Simulation summary

a (101)-oriented RuCu2Al3 surface (No. 123) (14.2 Å film) was studied in BEEF-vdW, where its DOS within ~0.2 eV of EF equals 0.316 states/eV per atom.
Within r2SCAN+SOC, Hf3C2 (No. 166) is found to have a DOS within ~0.2 eV of EF of 0.483 states/eV per atom.
The (10-10) surface of Hf3Ti3Ge2Si (P-62m) (6.0 Å film) was studied in vdW-DF3-opt2, where its DOS within ~0.2 eV of EF equals 1.383 states/eV per atom.
a (101)-oriented Pd5Cu4 surface (No. 139) (6.7 Å film) was studied in HSE03, where its DOS within ~0.2 eV of EF equals 0.449 states/eV per atom.